First-principles data

Q: What does r2SCAN+rVV10 give for Ba2AsS3Cl (Pnma)?
A: The computed band gap is 2.81 eV.

Q: What does r2SCAN+U+rVV10 give for VNICl3 (P-1)?
A: The hole mass (at 4° from b) is 1.1 m_e, the hole mass (at 16° from [1−11]) is 7.5 m_e and the hole mass (at 25° from a) is 14 m_e.

Task: estimate the r2SCAN+rVV10 result for La4Te3S4 (C2/m).
Answer: elastic constant (C44) 22.8 GPa, elastic constant (C55) 20.9 GPa, elastic constant (C66) 20.2 GPa, elastic constant (C15) 2.5 GPa, elastic constant (C25) -0.4 GPa and elastic constant (C35) 1.6 GPa

Q: What does HSE give for AgSeO3 (C2/m)?
A: The computed band gap is 1.61 eV.